PBE run on SrAl2HfO6 (R32) (remark: doubtful) finished: hole eff. mass (directional harmonic avg.) = 1.985 m_e
PBE run on ordered Sc0.5Ga0.5N (P3m1), sheared by +1.8% between the [11-20] and [0001] axes (remark: doubtful) finished: hole eff. mass (directional harmonic avg.) = 0.750 m_e
mBJ run on ordered Mg0.5Zn0.5O (Cm) finished: hole eff. mass (directional harmonic avg.) = 1.737 m_e
r2SCAN run on Sc3BN4 (Pm), at a pressure of 9 GPa finished: hole eff. mass (directional harmonic avg.) = 1.078 m_e
mBJ run on HfSnSi2O8 (I-4m2) finished: hole eff. mass (directional harmonic avg.) = 3.040 m_e
GFN1-xTB (tight binding) run on AlB4N3As2 (Cm) (remark: doubtful: it relaxed to a cell whose proportions differ from the given one's by over 8%) finished: hole eff. mass (directional harmonic avg.) = 0.731 m_e
rSCAN run on Tl3ClBr2 (P-6m2) finished: hole eff. mass (directional harmonic avg.) = 0.441 m_e
PBE run on Al3As2Sb (I-4m2) finished: hole eff. mass (directional harmonic avg.) = 0.211 m_e
GLLB-SC run on ordered Hf0.25Ti0.75O2 (C2/m), sheared by +3.6% between the [001] and [010] axes finished: hole eff. mass (directional harmonic avg.) = 2.694 m_e
PBEsol run on KAg2PS4 (I-42m) finished: hole eff. mass (directional harmonic avg.) = 0.560 m_e
WC run on HfGeO4 (P-4m2) (remark: doubtful) finished: hole eff. mass (directional harmonic avg.) = 1.654 m_e
revPBE+D3(BJ) run on Ga4AlAs5 (Imm2) finished: hole eff. mass (directional harmonic avg.) = 0.113 m_e